First-principles data

r2SCAN+rVV10 run on Rh(111) with adsorbed HI and no other surface species or termination layer, molecular adsorption, coverage 1.01 nm⁻² (remark: at best metastable, as a reacted form is lower in r2SCAN+rVV10) finished: Bader net charge on the adsorbed molecule or its fragments = 0.20 e, Δφ upon adsorption = -0.69 eV
RPBE//rev-vdW-DF2 run on dissociation of adsorbed SiFI3 into SiI3* and F* on Si-terminated C54 TiSi2(111) (remark: the path may rise further; only an estimate, as no saddle converged; further bonds break past the saddle) finished: TS energy vs. gas-phase reactant = 0.79 eV
HSE06 on r2SCAN geometries run on BN (boron nitride) [F-43m], 30° partial dislocation of Shockley type, dislocation with b = 1/6⟨112⟩ lying along ⟨110⟩ in the (111) slip plane, lowest-lying core structure located, periodic dipole model, 12 Å between cores (remark: not checked against measurements; the cell has little or no gap, so it may not be converged; an electronic state is unsure) finished: total energy per unit length of dislocation line, E_core + Eel + ESF, B/N core average = 1.552 eV/Å
HSE06 ΔSCF run on SiO2 on a 4H-SiC(11-20) substrate, Si atom (bonded to 4 O at 1.61 to 1.63 Å; 5.4 Å into the amorphous SiO2 from the interface) in a stack (remark: atoms' shifts narrowly missed their lab check; one small model of the interface; the frozen core made Si's shifts 12% too large in test molecules; includes this model's interface dipole) finished: Si 2p core-level shift with respect to the mean binding energy in the 4H-SiC interior = 2.59 eV
transition-state theory on optB88-vdW//r2SCAN+rVV10 run on W (110), bare, MoO2Cl2 adsorbed on a full inhibitor layer of bis(dimethylamino)dimethylsilane (bound by SiMe2(NMe2)2 → SiC4H12N* + C2H6N*; 1.3 per nm²), 1.48 nm² periodic slab model (remark: not checked against measurements; with estimated vibrations) finished: Arrhenius Ea for molecular desorption at 400 °C = 2.82 eV, log10 of the molecular desorption rate constant in s⁻¹ at 250 °C = -9.2, log10 of the molecular desorption rate constant in s⁻¹ at 400 °C = -3.1, log10 of the molecular desorption rate constant in s⁻¹ at 550 °C = 0.7
DFT-HSE06 run on monoclinic hafnium oxide [P21/c], ruthenium interstitial defect (remark: a lower state may be missing; this method missed its lab check) finished: highest stable charge state = 4 e, lowest value of q among the stable charge states = -2 e
DFT-r2SCAN run on a-In–Ga–Zn–O with cation ratio In:Ga:Zn = 2:1:2, O atom (bonded to 3 In and 1 Zn; 3.10 Å from the defect) at an O vacancy (charge +2; the missing O was bonded to 2 Ga and 1 Zn; nearest metals Zn at 2.1 Å, Ga at 2.3 Å, Ga at 2.8 Å, Zn at 3.1 Å and In at 3.1 Å) (remark: such values missed their lab check; a learned potential made the glass) finished: C_Q(¹⁷O) = 3.16 MHz, EFG tensor asymmetry = 0.21
ωB97M-V/SMD//B3LYP-D4 with 12 explicit outer waters run on aqueous [Cu(C2H6O7P2)(H2O)2]⁻, seesaw, singlet, ligand bound by 2 phosphoryl O, protonated at alcohol O and phosphoryl O ×2; ligand, in any protonation state: 1-hydroxyethane-1,1-diphosphonate finished: sum of IAO charges on the outer-shell water molecules = -0.17 e
harmonic transition-state theory on r2SCAN+rVV10//rev-vdW-DF2 run on the reaction HI* → H* + I* on Si-terminated NbSi2(10-12) (remark: the same calculation in rev-vdW-DF2 missed its lab check on barriers; the surface itself rearranges) finished: log10 of the forward rate constant in s⁻¹ at 200 °C = 13.0, log10 of the forward rate constant in s⁻¹ at 300 °C = 13.1, log10 of the forward rate constant in s⁻¹ at 400 °C = 13.1, log10 of the reverse reaction rate per site in s⁻¹ at unit coverages and 300 °C = -3.1, common logarithm of the reaction probability per molecule striking the surface from the gas at 300 °C = 0.0
a mean-field microkinetic model on rev-vdW-DF2 (worse than guessing on published processes) run on thermal ALD of WSi2 on Si-terminated tetragonal WSi2(112) from W(CO)6, then Si3H8, doses: 10 Pa for 2 s then 100 Pa for 10 s, with 5 s purges (remark: this model missed its lab check; growth from the precursor alone may be false; the model has no sink for the precursor's carbon, so any that stays limits growth; saturation is unsure, as dense layers rebuild the surface; unlimited, CVD-like growth from an endless supply of gas) finished: net GPC (Si, 400 °C) = 56 atoms/nm², net GPC (W, 400 °C) = 28 atoms/nm²
r2SCAN+rVV10 run on O(Hf)2 dangling-bond defect near the a-HfO2/ML-WS2 interface, 1.2 Å deep in a-HfO2, measured from interface 1 (remark: one site in one model; shallow levels aren't counted) finished: energetically favored charge state across the whole bandgap of monolayer (ML) WS2 = -1 e
r2SCAN+rVV10 run on Y (single atom) / pristine free-standing graphene, at its adsorption site (remark: the spin state depends on the k-mesh) finished: Hirshfeld magnetic moment of Y = 1.48 Bohr magnetons, M_tot = 2.98 Bohr magnetons
CCSD(T)-corrected RPA+rSE//r2SCAN+rVV10 run on MeNH2 adsorbed on α-quartz SiO2(0001) with 9.7 geminal silanols per nm², molecular adsorption, coverage 0.70 nm⁻² (remark: this method missed its lab check) finished: E_ads (negative for stable adsorption) = -0.61 eV
DFT-r2SCAN run on non-crystalline Ga-Zn oxide of metal composition Ga:Zn = 5:1, O atom (bonded to 3 Ga and 1 Zn at 1.88 to 2.16 Å), undefected host, quenched structure no. 1 (remark: such values missed their lab check; a learned potential made the glass) finished: C_Q(¹⁷O) = 2.80 MHz, EFG tensor asymmetry = 0.55
DFT-HSE06 run on an O vacancy with added 2 F near the interface of amorphous SiO2 on amorphous InGaZnO4, 1.2 Å into the amorphous InGaZnO4 from interface 2 (remark: one site in one model) finished: spin-only total magnetic moment of the supercell, charge state 0 = 0.00 Bohr magnetons
HSE06 on r2SCAN+rVV10 geometries run on wurtzite GaN containing 16.7 at.% scandium relative to total cations, (0001) layer, 0% biaxial strain, one quasi-random Ga40Sc8N48 structure, lowest polarization-inversion path found with no constraint on the path, 48 formula units finished: calculated E_gap (at the transition state) = 3.3 eV
DFT-r2SCAN run on cubic boron arsenide, arsenic–hydrogen complex (As_B–H_i), energetically preferred configuration in each charge state (remark: not checked against measurements) finished: lowest of the three principal elastic dipole components, charge +1, Fermi level pinned to the VBM (positive = lattice dilation) = 16.9 eV, middle eigenvalue of the elastic dipole tensor, charge state +1, EF at the valence band maximum (positive for lattice expansion) = 16.9 eV, highest principal component of the elastic dipole tensor, P_max (charge state +1, Fermi level at the valence band maximum, positive for expansion of the host) = 21.4 eV
RPBE ΔSCF on r2SCAN+rVV10 geometries run on bare (0001)-oriented ruthenium surface, surface Ru atom (bonded to H and 9 Ru, and to Se of the adsorbate; 0.1 Å above the adsorbate-free surface's top heavy atom; one of 2 alike) beside reacted H2Se (split into Se (on Ru) and 2 × H (on Ru)), surface coverage 0.99 nm⁻² (remark: its lab check passed, but had no case like this; other products may be lower) finished: Fermi-referenced Ru 3d5/2 XPS binding energy calibrated to a single measured peak = 279.77 eV, Ru 3d5/2 CLS relative to the substrate component = -0.23 eV
rev-vdW-DF2//r2SCAN+rVV10 run on Cu (111), bare, reaction HfCp(NMe2)3 → Hf(C5H5)(NMe2)2* + NMe2* (HfCp(NMe2)3 = (cyclopentadienyl)tris(dimethylamido)hafnium) at a full inhibitor layer of acetic acid (bound by AcOH → C2H3O2* + ½ H2; 6.7 per nm²), less one molecule per cell,, 1.48 nm² periodic slab model (remark: not checked against measurements; a product has no bond to the surface, and might desorb; a surface atom is drawn up, over an unknown barrier; the inhibitors move aside, over an unknown barrier) finished: reaction energy from the separated reactants to the adsorbed products = 0.27 eV
HSE06 on r2SCAN+rVV10 geometries run on polar o-phase (Pca21) Hf0.5Zr0.5O2 (101) film with 8 layers of metal ions and vacuum on both sides, c-axis polarization, plane-by-plane Hf/Zr alternation, 1 extra Cl⁻ on the + surface and as many extra H⁺ on the − surface per 37 Å² cell (remark: not checked against measurements; sensitive to the arrangement of H) finished: vacuum level of the positively polarized surface relative to the negatively polarized surface = 1.46 eV, ΔIP vs. bare film (bulk VBM reference, mean of both surfaces) = 0.09 eV
r2SCAN+rVV10 run on bare (100) facet of CoO, reaction Co* + BBr3(g) → [1 B in Co's place, with 1 Br adsorbed]* + CoBr2(g) at a top Co atom (originally bonded to 5 O), in-plane supercell area: 1.42 nm2 (remark: not checked against measurements) finished: reaction energy ΔE of the surface conversion = -1.47 eV
r2SCAN+rVV10 run on bare Mo(110), inhibitor layer of diethyl sulfide (bound by Et2S → C2H5S* + C2H5*), 1.54 nm² cell, 0.7 molecules per nm² finished: mean d(S-Mo) of the bonds to the surface = 2.42 Å, mean Bader charge of the largest adsorbed fragment of a molecule = -0.60 e, difference in cell dipole moment, inhibited minus uninhibited surface (positive if its positive end points outward) = 0.78 e Å
DFT-HSE06 run on Si (silicon), lithium on a lattice site finished: emission linewidth at 300 K for hole capture by the -1 charge state = 0.22 eV
DFT-r2SCAN run on a-InGaZnO4 (cooling rate 3 K/ps), metal with a share of the trapped electrons at interstitial H (charge -1; with two electrons trapped on metals) (remark: such values missed their lab check; a learned potential made the glass; some sites may ionize in a larger cell; most sites include a lasting rearrangement of the glass; most sites are probably less stable than at charge +1) finished: upper end of the range of unsigned ⁷¹Ga quadrupole couplings C_Q at 10 such gallium sites = 28.5 MHz, 1σ width of the distribution of ⁷¹Ga quadrupolar coupling magnitudes C_Q over 10 sites where that atom is gallium = 6.7 MHz